LAK on r2SCAN geometries run on amorphous InGaZnO4 of low density (5.24 g/cm³), O atom (neighbours Ga at 1.93 Å (which has 4 O), Ga at 1.96 Å (4 O), Zn at 2.14 Å (4 O), In at 2.41 Å (5 O); 3.15 Å from the defect) at an O vacancy holding two H (charge 0; as two H on metals; the missing O was bonded to 2 In and 2 Zn; nearest metals Zn at 2.1 Å, In at 2.2 Å, Zn at 2.6 Å, In at 3.2 Å and Ga at 3.4 Å) (remark: such values missed their lab check; a learned potential made the glass; includes a lasting rearrangement of the glass) finished: quadrupole coupling C_Q of ¹⁷O = -2.55 MHz, field-gradient asymmetry η = 0.71